compound	space group	system	theory	remark	result
initially unpassivated, dimerized germanium (100) in the buckled p(2×2) structure, after adsorbing 9.4 nitrogen atoms per nm²	-	reaction NH3(g) → N(surface) + 3/2 H2(g), surface unit cell of 1.28 nm²	RPBE//r2SCAN+rVV10	r2SCAN+rVV10 missed its lab check on metals; a rebuilt layer, which a real surface needn't reach	mean reaction energy between zero coverage and this coverage 1.34 eV
amorphous SiO2 with a methylated surface, used as a model of SiOCH, having 2.8 Si-CH3 and 1.4 OH per square nanometer	-	reaction OH* + OctSH → C8H17S* + H2O (OctSH = 1-octanethiol), 2.90 nm² surface unit cell, gas-phase pressure of 10 Pa	transition-state theory on r2SCAN+rVV10	this method missed its lab check on sticking probabilities; one patch of a glass that a learned potential made; the slab may have a lower form	log10 of the net turnover frequency in s⁻¹ at 150 °C, neglecting competing reactions -12.0; log10 of the net turnover frequency in s⁻¹ at 250 °C, neglecting competing reactions -10.4; log10 of the net turnover frequency in s⁻¹ at 350 °C, neglecting competing reactions -9.3; log10 of the net turnover frequency in s⁻¹ at 450 °C, neglecting competing reactions -8.5
monoclinic HfO2 (-111) surface after fluorination (18.3 × 10¹⁴ F atoms/cm²)	-	intact adsorbed MeOH, 0.76 nm⁻² coverage	r2SCAN on r2SCAN+rVV10 geometries	the surface is metastable, as it has a lower form; a bond of the surface opens	adsorbate-induced vacuum level shift relative to the adsorbate-free surface -0.52 eV
Al1 As4 In3	P-43m	magnesium at the aluminum position, ordered phase of the alloy	r2SCAN+rVV10 with HSE06 band edges + a hydrogenic model with r2SCAN's band mass	spin-orbit coupling matters here, and is left out; this method missed its lab check	transition level ε(0/-) measured from the VBM 0.04 eV; transition level ε(0/-) measured down from the CBM 0.99 eV
Al(Me-amd)(C2H5) on the Al/Ir-terminated IrAl(110) surface	-	Me-amd: N,N'-dimethylacetamidinate	rev-vdW-DF2	-	r(Al–N) within the adsorbate 2.07 Å; longest C-N bond length in the adsorbate 1.50 Å
LuGa3	Pm-3m	r2SCAN structure	HSE06 hybrid DFT	-	ballistic-limit conductance per cross-sectional area, current crossing the (001) plane 0.822 ×10¹⁵ S/m²; ballistic-limit conductance per cross-sectional area, current crossing the (110) plane 0.823 ×10¹⁵ S/m²; ballistic-limit conductance per cross-sectional area, current crossing the (111) plane 0.808 ×10¹⁵ S/m²
gas-phase reaction RhCp(cod) + NH3 → Rh(NH2)(cod) + CpH	-	cod: 1,5-cyclooctadiene	transition-state theory on r2SCAN-D4//PBE0-D3(BJ)	not checked against measurements; the saddle lies below the separated products; the barrier from the reactants' complex may be much higher	log10(k′/s⁻¹), with k′ the pseudo-first-order rate constant at 100 Pa co-reactant and 200 °C -13.4; log10(k′/s⁻¹), with k′ the pseudo-first-order rate constant at 100 Pa co-reactant and 300 °C -9.9; log10(k′/s⁻¹), with k′ the pseudo-first-order rate constant at 100 Pa co-reactant and 400 °C -8.1
wurtzite GaN with 16.7% La on the cation sublattice	-	(0001) film, in-plane biaxial strain +1%, a single quasi-random Ga40La8N48 configuration	DFT (PBEsol)	not checked against measurements	piezoelectric coupling coefficient k_t^2 3.3 %
4H-SiC	-	carbon–carbon defect pair (C_i–C_i), polytype 4H, total charge Q = 0, local symmetry Cs	RPBE at r2SCAN's lattice	-	shortest C–C bond length at the defect 1.363 Å
4-layer MoS2 with AbA CaC AbA BcB stacking	-	atomic planes listed from the bottom, A/B/C for anions and a/b/c for cations	r2SCAN+rVV10	not checked against measurements	binding energy per interface between layers 22.04 meV Å⁻²
first intermediate in the aqueous cleavage of the B-O bond of B(OH)2-OSi(OH)3 (a cluster model of borosilicate glass) by acetic acid	-	3 further explicit waters, etchant at 1 mol/L, associative path; at this point: adduct	ωB97M-V/SMD//B3LYP-D4	-	Wiberg index of the scissile B–O bond to the leaving group 0.74; central B atomic charge (IAO) 0.88 e; IAO atomic charge on the departing O atom -0.90 e
cubic In2O3	-	platinum at the indium position, indium site of S6 point symmetry, defect with charge +1 e	r2SCAN meta-GGA	-	distance between Pt and its 6 nearest O neighbours 2.05 Å; k_stretch(Pt–O) for the 6 nearest O atoms 9.6 eV/Å²
amorphous Zr2Al2O7	-	reaction Zr-O + H2O → Zr-OH + H-O of one molecule with one Zr-O bond, at one 2.06 Å bond picked as typical, with the attacked Zr bonded to 8 O, and the leaving O to 3 Zr at angles of 111° and 121° to the bond	r2SCAN+rVV10	this method missed its lab check on reaction energies; a learned potential made the glass; other bonds change too; the search is unsure in glasses with a metal; the attacked bond doesn't fully break	reaction energy relative to the gas-phase molecule and the pristine glass (negative = exothermic) 1.51 eV
a proton bound to N at the 180° domain wall on (10-10) in wurtzite AlN	-	the zigzag inversion boundary IDB*, charge +1, one defect per 185 Å² of wall	r2SCAN+rVV10	not checked against measurements; uncorrected for its images' field, which can attract the wall	defect binding energy at the domain wall, where positive values favor binding 0.554 eV; abs(ΔE) between the two domains 0.000 eV
V_O+H complex in a-InGaO with In:Ga = 2:1	-	mean across sites	r2SCAN meta-GGA	a learned potential made the glass; not checked against measurements; the RPA puts such levels lower in energy; leaves out sites that trap nothing, so probably too deep for the whole film; some of its traps are shallow in r2SCAN, and may ionise in a larger cell	transition level ε(+/-) measured down from the CBM -1.24 eV; CTL (+1/-1) depth from the CBM, including any downhill hop at each charge -1.35 eV
Ruddlesden-Popper phase Sr2TiO4 with 4 Ca substituted for Sr in a cell of 4 formula units	-	lowest arrangement found, stress-free, space group P-421m, the ideal Ruddlesden-Popper cell's axes a ≤ b	r2SCAN+rVV10	not checked against measurements	unit cell parameter a 3.861 Å; b-axis lattice constant 3.861 Å; c 12.106 Å; V/f.u. 90.23 Å^3; mean interoctahedral B–X–B bond angle 174.0 °